PET-OMAD-S (machine-learned potential) run on TaNbCN (space group R3m) finished: relative energy vs. the Pm polymorph = -56.26 meV per atom
DFT (PBEsol) run on ordered KTa0.5Nb0.5O3 (space group Fm-3m) finished: relative energy vs. the Pm polymorph = 1.69 meV per atom
optB86b-vdW run on zinc-blende Si0.5Ge0.5 (remark: doubtful: it includes the strain energy of another functional's geometry) finished: relative energy vs. the Pm polymorph = 5.58 meV per atom
PBE+D3(BJ) run on MgZnO2 (space group R-3m) finished: relative energy vs. the Pm polymorph = -13.67 meV per atom
AM05 run on wurtzite silicon carbide finished: relative energy vs. the Pm polymorph = -789.9 meV per atom
DFT-LDA run on cubic barium titanate (remark: doubtful: it includes the strain energy of another functional's geometry) finished: relative energy vs. the Pm polymorph = 1.66 meV per atom
SevenNet-l3i5 (machine-learned potential) run on Cd4SeTe3 (space group Cm) finished: relative energy vs. the Pm polymorph = 1.07 meV per atom
GFN1-xTB (tight binding) run on ordered In0.75Ga0.25N (space group P63mc) finished: relative energy vs. the Pm polymorph = -13.64 meV per atom
DFT (PBE) run on CuAu-ordered Ga0.5Al0.5N (space group P-4m2) finished: relative energy vs. the Pm polymorph = 9.35 meV per atom
DFT (PBE) run on 2H-germanium carbide finished: relative energy vs. the Pm polymorph = -340.1 meV per atom